DFT results

RuPt [R-3m], (10-11) surface plane, 4.7 Å thin film by PET-OMat-S (machine-learned potential) => surface energy 2.16 J/m²
Al3GaS4F4 [P3m1] by DD-PBE0 => calculated band gap 6.20 eV
Sc2Cu2Si3 [P21/m] by r2SCAN => lattice constant a 3.959 Å, lattice constant b 6.429 Å, lattice constant c 8.657 Å
ZrO2 (zirconium(IV) oxide) [C2/m], (001) surface plane, 13.0 Å thin film by rigid-ion Morse (force field) => surface energy 2.68 J/m² [measured: ZrO2 (monoclinic, P21/c): mean surface energy 3.4 J/m² (surface enthalpy, anhydrous surface, averaged over facets, calorimetry on nanoparticles)]
La3Ni8Sn [Cm], neutral Sn antisite on the Ni site (SnNi) (site 3 of 4), supercell size: 36 atoms by r2SCAN => mean outward shift of the defect site's first shell of neighbours 0.099 Å, largest shift of a host atom 0.224 Å
Mg14InBi [P-6m2], neutral vacancy on the Mg sublattice (VMg) (next to 1 Bi, 1 In and 10 Mg), 48-atom simulation cell, with respect to the elemental phases by r2SCAN => defect formation energy 0.55 eV
HgAlSCl [P3m1], (11-20) surface plane, 5.4 Å thin film by r2SCAN => electron affinity 3.81 eV
Zr4FeRu3Co16 [P-43m] by MACE-MPA-0 (machine-learned potential) => shear modulus (Hill average) 72.93 GPa, Young's modulus (Hill average) 192.4 GPa, highest zone-centre vibration of the computed cell 275.5 cm⁻¹, energy of mixing from ZrFeCo4 and ZrRuCo4 in the F-43m structure 3.080 meV/atom, Poisson's ratio (Hill average) 0.319, longitudinal speed of sound in a polycrystal 5.559 km/s
stannite CZSiS, Te replacing S (TeS), on 1 of 16 sublattice sites by r²SCAN+D3(BJ)-ATM (remark: doubtful: it includes the strain energy of another functional's geometry) => substitution energy 1.57 eV
RuCo4Al4Si [Amm2] by PET-OMat-S (machine-learned potential) => shear modulus (Hill average) 107.2 GPa, Young's modulus (Hill average) 270.2 GPa, highest zone-centre vibration of the computed cell 422.2 cm⁻¹, energy of mixing from RuCo4Al5 and RuCo4Si5 in the Cmmm structure -37.23 meV/atom, Poisson's ratio (Hill average) 0.260, longitudinal speed of sound in a polycrystal 7.059 km/s
TiSTe [R-3m] by rVV10 => volume 24.2 Å³ per atom
Ru4Rh3Ni [P-6m2], (11-20) surface, 6.7 Å film by r²SCAN+rVV10 => density of states within about 0.2 eV of the Fermi level 1.169 states/eV per atom, spin polarisation near the Fermi level -7.28 %, largest spin moment on one atom 1.085 μB
CaY2Au2CuIn3 [Amm2] by HSE06 => calculated band gap 0.00 eV
Y3AgZn2 [P4/mmm], (110) surface plane, 7.5 Å thin film by WC => density of states within about 0.2 eV of the Fermi level 1.028 states/eV per atom
BaSr2Zn [C2/m], neutral Zn vacancy, 32-atom cell, from the pure elements by SevenNet-l3i5 (machine-learned potential) => defect formation energy 0.35 eV
Sr2MgRh4As3 [C222], Au replacing Rh (AuRh) (site 2 of 3), on 1 of 12 sublattice sites by PBEsol => density of states within about 0.4 eV of the Fermi level 0.579 states/eV per atom
YGaF6 [Fm-3m], (001) surface plane, 4.1 Å thin film by r²SCAN+D3(BJ)-ATM => surface energy 0.85 J/m²
NbV2 [P63/mmc], Ti replacing vanadium (Ti(V)) (6-fold site), on 1 of 24 sublattice sites by HSE06 => density of states within about 0.4 eV of the Fermi level 0.788 states/eV per atom
Pt3Cu2In [Cmmm], (010) surface plane, 18.1 Å thin film by rev-vdW-DF2 => work function 4.99 eV
InGaAl4P6 [P1] by r²SCAN+D3(BJ) (remark: doubtful: it includes the strain energy of another functional's geometry) => energy of mixing from InAl2P3 and GaAl2P3 in the Cc structure 4.552 meV/atom
Co2Cu5 [C2/m], (001) surface plane, 7.6 Å thin film by HSE06 => work function 4.28 eV
NbAu2 [P6/mmm], (10-10) surface, 4.0 Å film by r²SCAN+SOC (remark: doubtful: it includes the strain energy of another functional's geometry) => surface energy 1.88 J/m²
Cr2SbTe6 [P-31m], (11-20) surface plane, 10.5 Å thin film by HSE06 (remark: not the ground state) => density of states within about 0.2 eV of the Fermi level 0.406 states/eV per atom, spin polarisation near the Fermi level 15.87 %, largest spin moment on one atom 3.182 μB
Sc4Ag2CuAl [R-3m], Mg replacing Ag (MgAg), on 1 of 8 sublattice sites by HSE06 => density of states within about 0.4 eV of the Fermi level 0.562 states/eV per atom